Computed values

When Al3 Ga1 N2 P2 (Pm) (+3% [001] uniaxial strain) is calculated with revM06, the calculated bandgap energy is 2.84 eV.